First-principles data

Formula  Symmetry  System  Functional  Remark  Result
Ni3Cu3Al2  P3m1  -  r2SCAN  -  density of states within about 0.4 eV of the Fermi level 0.923 states/eV per atom; largest spin moment on one atom 0.000 μB
Nb3W  R-3m  neutral missing Nb atom (VNb), 32 atoms/cell  r2SCAN  -  density of states within about 0.4 eV of the Fermi level 1.019 states/eV per atom
Cu3AsSe4  P-43m  P on the As site (PAs), on 1 of 8 sublattice sites  r2SCAN  -  density of states within about 0.4 eV of the Fermi level 0.401 states/eV per atom
Zr3TiN4  I4/mmm  -  r2SCAN+SOC  -  density of states within about 0.4 eV of the Fermi level 0.398 states/eV per atom
Zr2RuZn  P4/mmm  Pt on the Ru site (PtRu), on 1 of 8 sublattice sites  r2SCAN+SOC  -  density of states within about 0.4 eV of the Fermi level 0.559 states/eV per atom
Nb5Si3  Fmmm  Ga substituting for Nb (site 1 of 3), 1 in 20  r2SCAN  -  density of states within about 0.4 eV of the Fermi level 0.395 states/eV per atom
Ba2Al  P-62m  Sn on the Al site (SnAl) (3-fold site), doped with 16.7% tin  r2SCAN+SOC  -  density of states within about 0.4 eV of the Fermi level 1.082 states/eV per atom
MoW3Si4Ge4  Immm  -  optPBE-vdW  -  density of states within about 0.4 eV of the Fermi level 0.193 states/eV per atom
TiTa2Si2  P4/mbm  Sb substituting for Si, 1 in 12  AM05  -  density of states within about 0.4 eV of the Fermi level 0.445 states/eV per atom
Hf8C3N4  C2/m  -  r2SCAN+D3(BJ)  -  density of states within about 0.4 eV of the Fermi level 0.230 states/eV per atom
Pd7In3  C2/m  neutral missing Pd atom (VPd) (site 1 of 4), 30 atoms/cell  PBEsol  doubtful: it relaxed to a cell whose proportions differ from the given one's by over 8%  density of states within about 0.4 eV of the Fermi level 0.361 states/eV per atom
Rh2CuAgAl8  P-1  neutral Cu-on-Al antisite (CuAl) (site 2 of 4), 24 atoms/cell  N12  -  density of states within about 0.4 eV of the Fermi level 0.255 states/eV per atom